- rutile titanium dioxide, chromium dopant on a titanium site, charge 0, spin 1, about C2 symmetry, nucleus: Ti with 6 O at 1.92 to 2.05 Å, 3.52 Å from the atom with the most spin, mean of 4 alike: HSE06 (remark: hardly checked against measurements for such a metal) ⁴⁷Ti principal hyperfine coupling constant (smallest in magnitude) -0.41 MHz, ⁴⁷Ti principal hyperfine coupling constant (intermediate in magnitude) -0.50 MHz, ⁴⁷Ti hyperfine matrix eigenvalue with the largest absolute value -0.96 MHz, a_iso^core(⁴⁷Ti) 0.20 MHz
- hafnia (HfO2) [Pca21, orthorhombic], titanium dopant on a hafnium site, charge +1, spin 1/2, about C1 symmetry, nucleus: Ti with 7 O at 1.89 to 2.26 Å, part of the defect, 2.14 Å from the atom with the most spin: HSE06 (remark: transition-metal guests' couplings missed their lab check; a lower, rearranged state exists; much of the isotropic part may be the PAW potential's error; the electron may be partly the host's own; the orbital term is left out, and may be large) ⁴⁷Ti principal hyperfine coupling constant (smallest in magnitude) 2.94 MHz, ⁴⁷Ti principal hyperfine coupling constant (intermediate in magnitude) 3.56 MHz, ⁴⁷Ti hyperfine matrix eigenvalue with the largest absolute value 3.97 MHz, a_iso^core(⁴⁷Ti) -2.13 MHz